Simulation summary

With r²SCAN, we obtain for NbV3Ga2 (C2/m) an absorptive part of the interband relative permittivity at 3 eV of 20 and an absorptive part of the interband relative permittivity at 5 eV of 11.
With r²SCAN, we obtain for hexagonal Al<sub>2</sub>Sc<sub>6</sub>Ba<sub>7</sub>O<sub>19</sub> (P6<sub>3</sub>/mmc, no. 194) a m<sub>e</sub>* in the ab plane of 0.80 m_0 and an electron mass parallel to the c-axis of 11 m_0.